{"formula": "ordered PtS0.2Se0.8Te", "sg": "No. 156", "case": "P(Se) (site 4 of 4), on 1 of 12 sublattice sites", "xc": "r2SCAN", "density of states within about 0.4 eV of the Fermi level [states/eV per atom]": 0.335}
{"formula": "Ni2Ir3La", "sg": "No. 191", "xc": "r2SCAN", "density of states within about 0.4 eV of the Fermi level [states/eV per atom]": 0.855}